Crystal	Space group	System	Theory	Result
Ti3IrCo2	P-3m1	-	GGA-PBEsol	density of states within about 0.4 eV of the Fermi level 0.985 states/eV per atom; spin polarisation near the Fermi level 11.40 %; largest spin moment on one atom 1.190 μB
Y4Ir4Ga	C2/m	neutral Ga-on-Ir antisite (GaIr) (10-fold site), 27 atoms/cell	r²SCAN	density of states within about 0.4 eV of the Fermi level 0.577 states/eV per atom
RhCo6Pt	P4/mmm	-	GGA-PBEsol	density of states within about 0.4 eV of the Fermi level 1.303 states/eV per atom; spin polarisation near the Fermi level -40.94 %; largest spin moment on one atom 1.688 μB
Ti10Ga3As3	P-62m	-	LDA	density of states within about 0.4 eV of the Fermi level 0.820 states/eV per atom